DFT results

Calculations on trigonal Mg2HgZnS4 [P3m1] with DD-PBE0 yield a theoretical smallest direct gap of 2.482 eV.
Calculations on Cs2Te5 [C2/m] with AM05 yield a mean electron effective mass of 0.28 electron masses.
With DFT (PBEsol), we obtain for Ag2H6P2IBr [Pm] (remark: without LO-TO splitting) a highest zone-center phonon frequency of 2364 cm⁻¹.
Calculations on rhombohedral InAlO3 [R3m] (+0.5% uniaxial strain parallel to [11-20]) with DFT (r2SCAN) yield a volume of 10.9 Å³ per atom.